First-principles data

[DD-RSH-CAM] YAl3N4 in Cm, silver at the aluminum position (AgAl), an ordered alloy, on the 2a site with 4 N neighbours at a mean 1.96 Å: shortest Ag–N bond length, q = +4 = 2.18 angstrom, Ag displacement from the ideal lattice site, charge state +4 = 1.04 angstrom, shortest Ag–N bond length, q = +3 = 2.20 angstrom, Ag displacement from the ideal lattice site, charge state +3 = 0.94 angstrom, shortest Ag–N bond length, q = 0 = 2.31 angstrom, Ag displacement from the ideal lattice site, charge state 0 = 0.21 angstrom
[HSE06] BN in F-43m, silver at the boron position (AgB) (remark: this charge state isn't settled): shortest Ag–N bond length, q = -2 = 1.94 angstrom, Ag displacement from the ideal lattice site, charge state -2 = 0.01 angstrom